First-principles data

When substitutional H on the Te site (HTe) in Mg$_{3}$CdTe$_{4}$ [P-43m, cubic] (ordered alloy) is calculated with DD-RSH-CAM, the minimum H–Mg interatomic distance in charge state +1 is 1.91 Å, the displacement of H from the lattice site in charge state +1 is 1.04 Å, the minimum H–Mg interatomic distance in charge state -1 is 1.85 Å and the displacement of H from the lattice site in charge state -1 is 1.59 Å.